formula  space group  case  theory  VBM depth below vacuum [eV]
Sr(SCN)2  C2/c  (100) surface, ending in S over C, from the bulk band edges  HSE06 hybrid DFT  7.32
K2SnCl6  P21/c  (010) surface, ending in Cl over Cl, from the bulk band edges  HSE06 hybrid DFT  8.45
Ba2Ag2CoO2Se2(105)  I4/mmm  outermost layer a half-occupied layer of O, subsurface Ag, from the bulk band edges  r2SCAN meta-GGA  4.36
ZnTa2N4(111)  Fd-3m  outermost layer a half-occupied layer of Ta, subsurface Zn, from the bulk band edges  r2SCAN meta-GGA  3.45
sodium hydrogen difluoride (NaHF2)  Pnnm  (101) surface plane, outermost layer F, subsurface NaH, from the bulk band edges  HSE06 hybrid DFT  9.97
silver copper sulfide (AgCuS)  Pnma  (001) surface plane, outermost layer S, subsurface Ag, from the bulk band edges  HSE06 hybrid DFT  5.88
SrZr(PO4)2(011)  P-1  outermost layer O, subsurface 2 O, from the bulk band edges  r2SCAN meta-GGA  7.89
La2MgRuO6  R-3  (10-14) surface, ending in 2 O over La2MgRuO2, from the bulk band edges  HSE06 hybrid DFT  5.36
AlNb4Te4Se4(311)  F-43m  outermost layer TeSe (out of TeSe2), subsurface Al, from the bulk band edges  r²SCAN+rVV10  5.16
C16H6O8Zn2  C2/c  (10-1) surface, ending in O over CO and H, from the bulk band edges  HSE06 hybrid DFT  8.79
BaGa2B2O7(110)  Cmcm  outermost layer O, subsurface GaO2, from the bulk band edges  HSE06 hybrid DFT  7.68
lanthanum orthophosphate (LaPO4)  P6_222  (21-30) surface plane, outermost layer O (out of LaPO6), subsurface O, LaP (out of La2P2O2), O, 3 O (out of LaPO6), O, O, La2P2O (out of La2P2O2) and O, from the bulk band edges  r2SCAN meta-GGA  7.56